Calculations on ordered Cd$_{0.25}$Zn$_{0.75}$Se$_{0.75}$Te$_{0.25}$ (space group Pmm2) with DFT (LDA) yield a ΔE$_{f}$ of -0.6 eV atom⁻¹. With DFT (r2SCAN), we obtain for As$_{2}$Ga$_{7}$P$_{2}$Sb$_{3}$ (space group R3m) a ΔE$_{f}$ of -0.3 eV atom⁻¹. With DFT (LDA), we obtain for CuSrZn (space group P4/nmm) (remark: doubtful: it includes the strain energy of another functional's geometry) a ΔE$_{f}$ of -0.1 eV atom⁻¹. With DFT (LDA), we obtain for MoSi$_{8}$TaW$_{2}$ (space group Cmmm) a ΔE$_{f}$ of -0.5 eV atom⁻¹. Calculations on ordered Ga$_{0.5}$Al$_{0.5}$BN$_{2}$ (space group R3m) with PET-OMAD-S (machine-learned potential) yield a ΔE$_{f}$ of -0.9 eV atom⁻¹. Calculations on Ga2Al2NSb3 (space group R3m) with hybrid DFT (HSE06) yield a ΔE$_{f}$ of 0.0 eV atom⁻¹. With hybrid DFT (HSE06), we obtain for BaLa$_{2}$O$_{6}$Sn (space group R3) a ΔE$_{f}$ of -2.8 eV atom⁻¹. Calculations on B3 BeS with optB86b-vdW yield a ΔE$_{f}$ of -1.2 eV atom⁻¹. As measured, it has a formation enthalpy of -238 kJ/mol (298 K). With rVV10, we obtain for Se$_{4}$SnTeZn$_{4}$ (space group R3m) a ΔE$_{f}$ of -0.4 eV atom⁻¹. Calculations on Fe$_{2}$GaGe (space group Fm-3m) with revTPSS yield a ΔE$_{f}$ of -0.2 eV atom⁻¹. Calculations on MgAgSn2 (space group P4/mmm) with PET-OMAD-S (machine-learned potential) yield a ΔE$_{f}$ of -0.1 eV atom⁻¹. Calculations on Ta2GaB (space group R3m) with DFT (r2SCAN) yield a ΔE$_{f}$ of -0.5 eV atom⁻¹. With MS2, we obtain for K2TeS2 (space group Cmc21) (remark: doubtful: it includes the strain energy of another functional's geometry) a ΔE$_{f}$ of -0.9 eV atom⁻¹. With MACE-MPA-0+D3(BJ) (machine-learned potential), we obtain for InO$_{3}$Sc (space group Pna2$_{1}$) a ΔE$_{f}$ of -2.7 eV atom⁻¹. With DFT-PBEsol, we obtain for C$_{4}$Ge$_{2}$Pb$_{3}$Sn$_{3}$ (space group Cm) a ΔE$_{f}$ of 0.9 eV atom⁻¹. With DFT (r2SCAN), we obtain for CuF$_{6}$MgNa (space group P312) a ΔE$_{f}$ of -2.7 eV atom⁻¹. Calculations on Ag$_{4}$Cu$_{4}$Ge (space group I4/mmm) with optB88-vdW (remark: doubtful: it includes the strain energy of another functional's geometry) yield a ΔE$_{f}$ of 0.1 eV atom⁻¹. Calculations on ordered AlP$_{0.2}$As$_{0.4}$Sb$_{0.4}$ (space group Imm2) with DFT-PBEsol yield a ΔE$_{f}$ of -0.3 eV atom⁻¹. With vdW-DF2, we obtain for MoRh$_{2}$Zn (space group P4/mmm) a ΔE$_{f}$ of -0.3 eV atom⁻¹. With HSE06+D3(BJ), we obtain for Ba$_{2}$IrNi (space group R3m) a ΔE$_{f}$ of -0.1 eV atom⁻¹. Calculations on B$_{3}$N$_{4}$Ti (space group Pm) with DFT-PBEsol yield a ΔE$_{f}$ of -1.1 eV atom⁻¹. Calculations on BaBiKO$_{6}$W (space group F-43m) with hybrid DFT (HSE06) yield a ΔE$_{f}$ of -2.1 eV atom⁻¹. Calculations on AlGaNSb (space group R3m) with r²SCAN+SOC yield a ΔE$_{f}$ of -0.3 eV atom⁻¹. With DFT (LDA), we obtain for Ta2WCN2 (space group Cm) (remark: doubtful: it includes the strain energy of another functional's geometry) a ΔE$_{f}$ of -1.2 eV atom⁻¹.